Calculated properties

- Cs3SO4H in P-43m, -1% uniaxial strain along [111]: TASK orientationally averaged effective hole mass (harmonic average) 0.699 m0
- Sc4S3Te3 in Cm: LDA (remark: doubtful: the gap is so narrow that the bands may be inverted) orientationally averaged effective hole mass (harmonic average) 0.360 m0
- A-type Y2O3 in P-3m1, -2% uniaxial strain along [11-20]: GLLB-SC orientationally averaged effective hole mass (harmonic average) 1.135 m0
- C3H6N10O3 in P1, no. 1, pressure: 8 GPa: optB88-vdW orientationally averaged effective hole mass (harmonic average) 1.827 m0
- AgSc4AlSe8 in P-42m, no. 111, +2.4% [100] uniaxial strain: PBEsol (remark: doubtful) orientationally averaged effective hole mass (harmonic average) 1.110 m0
- rhombohedral Bi2Te3 in R-3m, no. 166, +2.4% strain along [0001], no Poisson relaxation: HLE17 orientationally averaged effective hole mass (harmonic average) 0.332 m0; vs lab value: unstrained Bi2Te3 (R-3m): hole mass = 0.2 m_e (300 K)
- half-Heusler NbIrGe: WC (remark: doubtful) orientationally averaged effective hole mass (harmonic average) 0.615 m0
- GdY3Ga4O12 in Pm, no. 6: r2SCAN orientationally averaged effective hole mass (harmonic average) 1.253 m0, maximum site-projected spin moment 6.920 μB
- PbMn2F6 in P-31m, no. 162: WC (remark: doubtful) orientationally averaged effective hole mass (harmonic average) 2.895 m0
- Cs2SeS2 in Cmc21: r2SCAN orientationally averaged effective hole mass (harmonic average) 3.193 m0
- Rb2NaNF6 in Fm-3m, no. 225: PBEsol (remark: doubtful) orientationally averaged effective hole mass (harmonic average) 6.596 m0
- ordered CaZr0.5Ti0.5N2 in P4mm, no. 99: PBEsol orientationally averaged effective hole mass (harmonic average) 0.481 m0
- In5AlP5Sb in Pmm2, no. 25, +2% strain along [100], no Poisson relaxation: r2SCAN (remark: doubtful) orientationally averaged effective hole mass (harmonic average) 0.174 m0
- Li2InICl2 in I-42m: r2SCAN orientationally averaged effective hole mass (harmonic average) 1.285 m0
- NaBiTi2O6 in C2/c, no. 15: HISS (remark: doubtful) orientationally averaged effective hole mass (harmonic average) 2.519 m0
- C8H9ClN2O3 in P-1, no. 2: r²SCAN+D3(BJ) (remark: doubtful) orientationally averaged effective hole mass (harmonic average) 4.096 m0